Crystal & Space group & System & Theory & Remark & Result \\
\hline
Heusler Pd₂HfAl & Fm3̄m, #225 & - & r2SCAN meta-GGA & not checked against measurements; the lattice has imaginary phonons at 295 K in one or more functionals & Pd p-state weight in the summed PDOS at EF 2 %; Pd-d fraction of the projected DOS at the Fermi energy 33 % \\
pristine iridium (111) substrate & - & C atom (bonded to H, 2 C and Co; one of 5 alike) of intact adsorbed CoCp(CO)2, 0.98 nm⁻² coverage & RPBE ΔSCF on r²SCAN+rVV10 geometries & its lab check passed, but had no case like this; partly dissociated, with a bond stretched by over 18%; at best metastable, as a reacted form is lower & EB(C 1s) (EF = 0, calibrated to one experimental line) 284.36 eV \\
low-density amorphous InGaZnO₄ (5.53 g/cm³) & - & In atom (bonded to 5 O; 3.63 Å from the defect) at interstitial H (charge +1; as a hydroxyl; nearest metals Zn at 2.5 Å, Ga at 2.5 Å, Zn at 2.5 Å, Ga at 2.7 Å and Zn at 3.0 Å) & HSE06 on r²SCAN geometries & such values missed their lab check, which had only other elements; a learned potential made the glass & ¹¹⁵In NMR quadrupolar coupling parameter C_Q 551 MHz \\
Si₃Ge (P-4m2) with a substitutional In concentration of 2.5×10²⁰/cm³ (0.694% of Si lattice sites) & - & ordered alloy, periodic array of neutral dopants, site beside 2 Si and 2 Ge, at the undoped r2SCAN lattice, site symmetry mm2, no spin-orbit coupling & LAK on r²SCAN geometries & not checked against measurements; another form is close in energy, and other methods may prefer it & relative band velocity at EF (doped/undoped, with the dopant-array band-folding correction) 0.92; retained spectral weight (unfolded band, Fermi surface) 77 %; relative In weight in the band's Fermi-surface states 5.5 %; percentage contribution of the replaced atom to the undoped band at the Fermi level 0.5 % \\